Calculated properties

Task: estimate the r2SCAN ΔSCF on r2SCAN+rVV10 geometries result for an N atom (bonded to 3 C, and to Ge of the surface) of intact adsorbed NMe3 on bare Ge(100) in the p(2×2) buckled-dimer reconstruction (coverage 0.78 per nm²) (remark: not checked against measurements).
Answer: core-level N 1s binding-energy shift (relative to N bonded to 3 C in gaseous NMe3) 0.86 eV, initial-state part of the N 1s shift (relative to N bonded to 3 C in gaseous NMe3) 3.41 eV and final-state (screening) part of the N 1s shift (relative to N bonded to 3 C in gaseous NMe3) -2.55 eV

Q: What does PBEsol ΔSCF on r2SCAN geometries give for the H_i–Sc_Ga center in wurtzite gallium mononitride (charge -1, atom: N with 3 Ga at 1.90 to 1.95 Å and 1 Sc at 2.08 Å, 2.1 Å from the defect) (remark: such values missed their lab check)?
A: The change in nitrogen 1s binding energy from its perfect-crystal value is -1.06 eV.

Q: What does HSE06 ΔSCF give for an N atom (bonded to 1 H at 1.05 Å, 1 N at 1.52 Å and 2 Si at 1.92 to 1.96 Å; 1.5 Å from the defect's centre; 2.2 Å into the amorphous Si3N4 from the interface at the metal face (0001) of Al0.25Ga0.75N) at an N dangling bond (backed by two Si and one Ga) (charge +1; 1.4 Å into the amorphous Si3N4 from the interface at the metal face (0001) of Al0.25Ga0.75N) in a stack of Si3N4 on the polar faces of Al0.25Ga0.75N (remark: atoms' shifts narrowly missed their lab check; one small model of the interface; includes this model's interface dipole)?
A: The ΔBE(N 1s) vs. the interior average of defect-free Al0.25Ga0.75N is 3.74 eV.

Task: estimate the r2SCAN ΔSCF on r2SCAN+rVV10 geometries result for an N atom (in C4H13N2OTi; bonded to 2 C and Ti; one of 2 alike) of the adsorbed product of the step O-Ti(NMe2)3* + OH → O-Ti(NMe2)2(OH)* + NMe2 (earlier: Ti(NMe2)4 binds at O-H and loses NMe2 as HNMe2) on hydroxyl-covered anatase TiO2(001) with a terminal OH density of 4.7 × 10¹⁴ cm⁻² (coverage 0.78 per nm²) (remark: not checked against measurements; the real surface's full reconstruction is left out; the product may have lower forms).
Answer: N 1s XPS chemical shift vs. N bonded to 2 C and Ti in gas-phase Ti[N(CH3)2]4 0.02 eV, initial-state part of the N 1s shift (relative to N bonded to 2 C and Ti in gaseous Ti(NMe2)4) 0.95 eV and final-state (screening) part of the N 1s shift (relative to N bonded to 2 C and Ti in gaseous Ti(NMe2)4) -0.93 eV

Task: estimate the r2SCAN ΔSCF result for Al on B's site next to C on B's site in h-BN (P63/mmc) (at the measured lattice, charge +1, atom: N with 1 C at 1.33 Å, 1 B at 1.46 Å and 1 Al at 1.80 Å, 1.3 Å from the defect) (remark: such values missed their lab check).
Answer: change in nitrogen 1s binding energy from its perfect-crystal value 1.39 eV, initial-state contribution to the N 1s core-level shift relative to the perfect crystal 1.51 eV and final-state contribution to the N 1s core-level shift relative to the perfect crystal -0.12 eV

Task: estimate the HSE06 ΔSCF on r2SCAN geometries result for Hf on Si's site next to O on N's site in β-Si3N4 (P63/m) (charge +1, on the N site with 3 Si at 1.73 Å, atom: N with 2 Si at 1.70 to 1.71 Å and 1 Hf at 1.97 Å, 2.0 Å from the defect) (remark: such values missed their lab check).
Answer: N 1s core-level shift relative to the same site in the perfect crystal -0.21 eV and N 1s core-level binding energy shift relative to the average over N sites in the perfect crystal -0.11 eV

Q: What does RPBE ΔSCF on r2SCAN+rVV10 geometries give for an N atom (bonded to 2 C and Hf, and to Si of the surface) of intact adsorbed HfCp(NMe2)3 on bare NiSi(010), in the setting Pnma, whose b is the shortest axis (coverage 0.44 per nm²) (remark: not checked against measurements; the thin slab distorts; the surface is metastable, as it has a lower form)?
A: The core-level N 1s binding-energy shift (relative to N bonded to 2 C and Hf in gaseous HfCp(NMe2)3, a mean over 3 such atoms, after adding the adsorbate-free surface's work function) is 1.28 eV.

Q: What does PBEsol ΔSCF on r2SCAN+rVV10 geometries give for an N atom (bonded to 2 C and Ta, and to Mo of the surface; one of 3 alike) of intact adsorbed Ta(NMe2)5 on bare Mo(110) (coverage 0.89 per nm²) (remark: not checked against measurements; partly dissociated, with a bond stretched by over 18%; at best metastable, as a reacted form is lower)?
A: The core-level N 1s binding-energy shift (relative to N bonded to 2 C and Ta in gaseous Ta(NMe2)5, a mean over 5 such atoms, after adding the adsorbate-free surface's work function) is 0.39 eV.

Task: estimate the r2SCAN ΔSCF on r2SCAN+rVV10 geometries result for an N atom (bonded to 2 C and Ti, and to Al of the surface; one of 2 alike) of intact adsorbed Ti(NMe2)4 on clean Al(111) surface (coverage 0.91 per nm²) (remark: not checked against measurements; partly dissociated, with a bond stretched by over 18%).
Answer: N 1s BE shift vs. N bonded to 2 C and Ti in Ti(NMe2)4(g) (adsorbate-free surface WF added) -0.16 eV, initial-state part of the N 1s shift (relative to N bonded to 2 C and Ti in gaseous Ti(NMe2)4, after adding the adsorbate-free surface's work function) 1.71 eV and final-state (screening) part of the N 1s shift (relative to N bonded to 2 C and Ti in gaseous Ti(NMe2)4, after adding the adsorbate-free surface's work function) -1.87 eV

Task: estimate the r2SCAN ΔSCF on r2SCAN+rVV10 geometries result for an N atom (in C6H18N3Ti; bonded to 2 C and Ti, and to Al of the surface; one of 2 alike) of the adsorbed product of the step Ti(NMe2)4 → Ti(NMe2)3* + NMe2* on clean AlN(10-10) (coverage 1.08 per nm²) (remark: not checked against measurements; the product may have lower forms).
Answer: N 1s XPS chemical shift vs. N bonded to 2 C and Ti in gas-phase Ti[N(CH3)2]4 0.65 eV, initial-state part of the N 1s shift (relative to N bonded to 2 C and Ti in gaseous Ti(NMe2)4) 1.65 eV and final-state (screening) part of the N 1s shift (relative to N bonded to 2 C and Ti in gaseous Ti(NMe2)4) -1.00 eV

Task: estimate the HSE06 ΔSCF on r2SCAN+rVV10 geometries result for an N atom (in a molecule with no bond to the surface; bonded to 2 N; accepting an H bond from O) of intact adsorbed benzotriazole on hydroxylated α-Al2O3(0001) termination with 15.3 μ-OH/nm² (coverage 0.73 per nm²) (remark: not checked against measurements).
Answer: core-level N 1s binding-energy shift (relative to N bonded to 2 N in gaseous benzotriazole) -1.26 eV

Q: What does r2SCAN ΔSCF on r2SCAN+rVV10 geometries give for an N atom (bonded to H and 2 C, and to Ru of the surface) of intact adsorbed HNEtMe on Ru(0001)-(2×2) with 0.25 ML of O in hcp sites (coverage 0.99 per nm²) (remark: not checked against measurements)?
A: The core-level N 1s binding-energy shift (relative to N bonded to H and 2 C in gaseous HNEtMe, after adding the adsorbate-free surface's work function) is 0.16 eV, the initial-state part of the N 1s shift (relative to N bonded to H and 2 C in gaseous HNEtMe, after adding the adsorbate-free surface's work function) is 3.01 eV and the final-state (screening) part of the N 1s shift (relative to N bonded to H and 2 C in gaseous HNEtMe, after adding the adsorbate-free surface's work function) is -2.85 eV.

Task: estimate the r2SCAN ΔSCF on HSE06 geometries result for an N atom (bonded to 4 Ga at 1.94 to 1.98 Å; 5.1 Å from the defect's centre; 1.6 Å into the GaN from the interface at the Ga face (0001) of GaN) at an N vacancy (charge +1; 3.5 Å into the Al0.25Ga0.75N from the interface at the Ga face (0001) of GaN) in a stack of pseudomorphic Al0.25Ga0.75N on GaN(0001) (remark: atoms' shifts narrowly missed their lab check; one small model of the interface; the alloy is an ordered stand-in).
Answer: N 1s BE shift vs. the same atom without the defect 0.34 eV

Q: What does r2SCAN ΔSCF on r2SCAN+rVV10 geometries give for an N atom (in C6H18HfN3; bonded to 2 C and Hf; one of 3 alike) of the adsorbed product of the step Hf(NMe2)4 → Hf(NMe2)3* + NMe2* on bare InAs(110) (coverage 0.64 per nm²) (remark: not checked against measurements; the product may have lower forms)?
A: The N 1s binding energy shift relative to N bonded to 2 C and one Hf in gas-phase TDMAH is -0.12 eV, the initial-state contribution to the N 1s core-level shift relative to N bonded to 2 C and Hf in gas-phase Hf(NMe2)4 is 1.27 eV and the part of the N 1s core-level shift arising from screening of the core hole, referenced to N bonded to 2 C and Hf in tetrakis(dimethylamino)hafnium vapor is -1.39 eV.

Task: estimate the HSE06 ΔSCF on r2SCAN+rVV10 geometries result for an N atom (bonded to 2 C and Si) of intact adsorbed SiMe2(NMe2)2 on bare Si0.5Ge0.5(100) in the p(2×2) buckled-dimer reconstruction (coverage 0.82 per nm²) (remark: not checked against measurements; one random arrangement of the alloy; at best metastable, as a reacted form is lower).
Answer: N 1s core-level shift with respect to N bound to 2 C and Si in gaseous bis(dimethylamino)dimethylsilane 0.84 eV

Q: What does r2SCAN ΔSCF on r2SCAN+rVV10 geometries give for an N atom (bonded to 2 C and Hf; one of 2 alike) of intact adsorbed Hf(NMe2)4 on bare monoclinic HfO2(001) (coverage 0.95 per nm²) (remark: not checked against measurements; the surface is metastable, as it has a lower form; partly dissociated, with a bond stretched by over 18%; includes a rearrangement of the slab)?
A: The N 1s binding energy shift relative to N bonded to 2 C and one Hf in gas-phase TDMAH is -0.21 eV, the initial-state contribution to the N 1s core-level shift relative to N bonded to 2 C and Hf in gas-phase Hf(NMe2)4 is 0.79 eV and the part of the N 1s core-level shift arising from screening of the core hole, referenced to N bonded to 2 C and Hf in tetrakis(dimethylamino)hafnium vapor is -1.00 eV.

Task: estimate the PBEsol ΔSCF on r2SCAN+rVV10 geometries result for an N atom (in C8H24N4Ta; bonded to 2 C and Ta; N-C 1.45 to 1.46 Å, N-Ta 2.00 Å; one of 2 alike) of the adsorbed product of the step Ta(NMe2)5 → Ta(NMe2)4* + NMe2* on InGaZnO4 (amorphous, bare surface) (coverage 0.86 per nm²) (remark: not checked against measurements; one small patch, and a learned potential made the glass; the product may have lower forms).
Answer: nitrogen 1s core-level binding-energy shift relative to N bonded to 2 C and Ta in gaseous Ta[N(CH3)2]5, mean of 5 atoms of this kind 0.97 eV

Q: What does HSE06 ΔSCF give for an N atom (bonded to 3 Si at 1.75 to 1.86 Å; 3.3 Å from the defect's centre; 2.8 Å into the amorphous Si3N4 from the interface at the N face (000-1) of GaN) at interstitial H (charge +1; 0.2 Å into the amorphous Si3N4 from the interface at the N face (000-1) of GaN) in a stack of Si3N4/GaN structure with polar interfaces (remark: atoms' shifts narrowly missed their lab check; one small model of the interface; includes this model's interface dipole)?
A: The ΔBE(N 1s) vs. the interior average of defect-free GaN is 0.93 eV.

Task: estimate the HSE06 ΔSCF on r2SCAN+rVV10 geometries result for an N atom (in C11H25HfN3; bonded to H, 2 C and Hf; donating an H bond to O) of reacted HfCp(NMe2)3 (turned into C11H25HfN3 (with H2 from the slab, on O)) on hydroxyl-covered β-Ga2O3(010) slab with 5.8 terminal and 5.8 bridging OH per nm² of surface (coverage 0.73 per nm²) (remark: not checked against measurements; other products may be lower).
Answer: N 1s binding-energy shift relative to gas-phase HfCp(NMe2)3 (N bonded to 2 C and Hf), averaged over 3 atoms of this kind 2.17 eV

Task: estimate the HSE06 ΔSCF on r2SCAN+rVV10 geometries result for an N atom (in C9H17N2Zr; bonded to 2 C and Zr; accepting an H bond from O; one of 2 alike) of the adsorbed product of the step O-H* + ZrCp(NMe2)3 → O-Zr(C5H5)(NMe2)2* + HNMe2 on α-cristobalite SiO2(101) with 4.9 single silanols per nm² (coverage 0.61 per nm²) (remark: not checked against measurements; the product may have lower forms).
Answer: N 1s BE shift relative to the average over 3 N atoms with 2 C and one Zr neighbor in free ZrCp(NMe2)3 molecules 0.71 eV

Task: estimate the RPBE ΔSCF on r2SCAN+rVV10 geometries result for an N atom (in C6H18N3Si; bonded to 2 C and Si, and to Co of the surface; one of 2 alike) of reacted SiH(NMe2)3 (split into C6H18N3Si (on Co) and H (on Co)) on clean Co(0001) surface (coverage 1.19 per nm²) (remark: not checked against measurements; other products may be lower).
Answer: ΔBE(N 1s) vs. N bonded to 2 C and Si in SiH(NMe2)3(g) (adsorbate-free surface work function added) -0.13 eV

Q: What does r2SCAN ΔSCF on HSE06 geometries give for an N atom (bonded to 2 Si at 1.62 to 1.65 Å with an angle of 135°; 3.4 Å from the defect's centre; 2.6 Å into the amorphous Si3N4 from the interface) at a Si dangling bond (backed by two N and one O) with As in place of the Si (charge -1; spin moment 1 μB; 0.1 Å into the amorphous Si3N4 from the interface) in a stack of SiO2-on-Si3N4 structure (remark: atoms' shifts narrowly missed their lab check; one small model of the interface; the mean of any spin-split line)?
A: The EB − ⟨EB⟩ for N 1s (average taken inside the amorphous Si3N4 without the defect) is -2.28 eV.

Task: estimate the PBEsol ΔSCF on r2SCAN geometries result for an N atom (bonded to 4 Ti at 2.04 to 2.20 Å and 1 Hf at 2.30 Å; 2.1 Å from the defect's centre; in the electrode's outer plane against the amorphous HfO2) at a Ti vacancy (in the electrode's outer plane against the amorphous HfO2) in a stack of a-HfO2/a-SiO2 between TiN(001) electrodes with 1.7 extra O atoms per nm² (remark: atoms' shifts narrowly missed their lab check; one small model of the interface; the stack has a lower, rebuilt form).
Answer: N 1s BE shift vs. the same atom without the defect -0.59 eV, N 1s core-level shift in the initial-state approximation, with respect to the same atom in the absence of the defect -0.54 eV and ΔEB^final(N 1s), screening term only, vs. the same atom without the defect -0.05 eV

Task: estimate the r2SCAN ΔSCF result for the N_C–Al_C center in diamond (carbon) (charge -2, atom: N with 2 C at 1.36 Å and 1 Al at 1.68 Å, part of the defect) (remark: such values missed their lab check; one k-point can split like atoms by about 0.3 eV).
Answer: ΔEB(N 1s) relative to N_C (q = +1) -8.20 eV, initial-state contribution to the N 1s core-level shift relative to substitutional N on the C site in charge state +1 -8.89 eV and N 1s XPS shift due to final-state effects (referenced to nitrogen substituting for carbon in the +1 charge state) 0.69 eV